Within ωB97M-V//ωB97X-D3(BJ), the Cl⁻ + RuCl(CO)3⁺ ion-pair channel of gas-phase RuCl2(CO)3 under electron impact (remark: not checked against measurements) is found to have an E$_{th}$ (thermochemical, 0 K) of 7.36 eV. Within ωB97M-V//ωB97X-D3(BJ), the gas-phase dissociation Mo(O)EtCl⁻ (rearranged) → MoOCl⁻ + C2H5 (remark: not checked against measurements; a ground state's spin is unsure) is found to have an E$_{diss}$ at 0 K of 3.57 eV. the aqueous cleavage of the Si-O bond of Si(OH)2-O in the ring Si(OH)2O(Si(OH)2O)3 (a cluster model of SiO2) by HF with H3O⁺ (3 further explicit waters, etchant at 1 mol/L, its parts already together, associative path) was studied in r2SCAN-D4/SMD//B3LYP-D4 (remark: this method missed its lab check; the change with temperature is unreliable), where its log10 of the Eyring rate constant per bond (s⁻¹) at 80 °C and 1 M preassociated etchant equals 5.2. Y$_{Al}$–H$_{i}$ in alpha-Al$_{2}$O$_{3}$ (charge +1, C1 symmetry, local vibrational mode: the 3rd highest of 3, a bend or wag of H across its bond to O) was studied in HSE06 at r2SCAN's lattice (remark: its lab check passed, but had no case like this; may lie within the host's longitudinal optical band), where its harmonic vibrational frequency equals 931 cm^-1.